First-principles data

At the DD-RSH-CAM with spin-orbit coupling level, HgCd2Se2S (Cmc21) shows a computed band gap of 1.5 eV.
According to HSE06, K2ZnSiSe4 (I-42m) has a computed band gap of 3.4 eV.
At the HSE06 level, MgZnSe2 (Pmc21) shows a computed band gap of 3.0 eV.
According to r²SCAN, TlCo3O6 (C2/m) has a computed band gap of 0.3 eV.
According to r²SCAN, CoAlO3 (P63/mmc) (spin-paired calculation) has a computed band gap of 1.9 eV.
According to HSE06, LiInSiO4 (Pnma) has a computed band gap of 5.1 eV.
At the HSE06 level, Cs3Li2Te2 (I4/mmm) shows a computed band gap of 0.0 eV.
At the r²SCAN level, In2AlN3 (Cmc21) shows a computed band gap of 1.4 eV.
At the r2SCAN+U level, SrNiO3 (P63/mmc) shows a computed band gap of 0.4 eV.
At the HSE06 level, CdIn2Zr2S8 (Imm2) shows a computed band gap of 2.1 eV.
According to HSE06, Y23Al8RhO48 (P1) has a computed band gap of 3.7 eV.
At the HSE06 level, Ba4Mo3Se7 (Fm-3m) shows a computed band gap of 1.5 eV.